Q: What does r2SCAN+rVV10 give for amorphous Y66Zr34 oxynitride with 25% N (remark: a learned potential made the glass)?
A: The volumetric mass density is 5.161 g/cm^3, the Young's modulus is 113 GPa, the mean number of nearest neighbours around a cation is 5.81, the mean bond length is 2.248 Å and the formation energy is -3.21 eV atom⁻¹.